Simulation summary

Compound & Symmetry & Functional & in-plane (ab) hole effective mass [m₀] & Hole effective mass along c [m₀] \\
\hline
As1 Cs2 Na1 & P63/mmc & r²SCAN+rVV10 & 3.3 & 8.9 \\